formula, space group, system, functional, surface energy [J/m2]
monoclinic Bi24 Ru1 Se24 Te23, "Cm, #8", (001)-oriented surface, r²SCAN+rVV10, 0.34
Sc2IrO6, P42/mnm, (110) surface, r2SCAN, 0.98